Computed values

HISS predicts that Pt_Si in β-Si3N4 (P6_3/m) (total magnetization (μB): 0 for q = 0, 1 for q = -1) has a ΔQ (0/-1) of 3.23 amu^½ Å and a ΔR_max between charge states 0 and -1 of 0.27 Å.
HISS predicts that Rh_i in monoclinic HfO2 (P2_1/c) (total magnetization (μB): 1 for q = +2, 0 for q = +1) has a ΔQ (+2/+1) of 2.41 amu^½ Å and a ΔR_max between charge states +2 and +1 of 0.16 Å.